First-principles data

Within r2SCAN+rVV10, interstitial H near the interface of amorphous HfO2 on monolayer MoS2 (0.2 Å into the amorphous HfO2 from interface 1, bonded to 1 O at charge +1, bonded to 1 Hf at charge -1) (remark: one site in one model; one charge is only metastable; the same calculation in HSE06 missed its lab check) is found to have a trap level Et(+1/-1) measured from EV of the MoS2 monolayer of 2.28 eV.